First-principles data

When the recoil ejection of HfCl from the surface of reconstructed bare m-HfO2 (001), with O swapped for 2 Cl at 5.7 nm⁻² (kick along the outward normal to the group HfCl as a whole, which has 2 Hf-O and 3 Hf-Cl bonds to the surface and whose Hf lies 2.26 Å below the highest atom, 1.06 nm² cell at 0 K) is calculated with PBEsol on r2SCAN geometries (remark: not checked against measurements), the frozen-atom removal energy (to take neutral HfCl far away with every atom frozen) is 17.39 eV.
When Mg on the Ti site complexed with an interstitial H atom in anatase titanium(IV) oxide (charge 0, spin 1/2, about Cs symmetry, nucleus: O with 3 Ti at 1.91 to 2.00 Å, 2.7 Å from the atom with the most spin, mean of 2 alike) is calculated with hybrid DFT (HSE06) (remark: this charge is never the stable one), the net p spin on the atom (in its PAW sphere) is 0.032 electrons.
When Ca on the La site complexed with the La vacancy in A-type lanthanum sesquioxide (in the lowest form on its migration path) is calculated with DFT-PBEsol (remark: the pair may not be bound; a rival form or path lies close; not checked against measurements), the lowest principal value of the elastic dipole (positive if it expands the crystal) (charge -4, Fermi level at the valence band top) is 4.9 eV, the middle principal value of the elastic dipole (positive if it expands the crystal) (charge -4, Fermi level at the valence band top) is 7.9 eV and the highest principal value of the elastic dipole (positive if it expands the crystal) (charge -4, Fermi level at the valence band top) is 8.3 eV.
We ran r2SCAN + harmonic transition-state theory on migration of the O interstitial in cubic columbium carbide (Fm-3m) (at rest O takes a site of C and pushes that atom out) (remark: not checked against measurements; most of the impurity would be trapped at vacancies, so a measured diffusivity would be lower; reaching this path from the most stable site may cost more) and found that its log10 of the diffusivity in m²/s (100 °C) is -26.8, its log10 of the diffusivity in m²/s (400 °C) is -18.5, its log10 of the diffusivity in m²/s (800 °C) is -14.6, its activation energy of diffusion (Arrhenius slope at 400 °C) is 1.38 eV and its log10 of the diffusion prefactor D0 in m²/s (400 °C) is -8.1.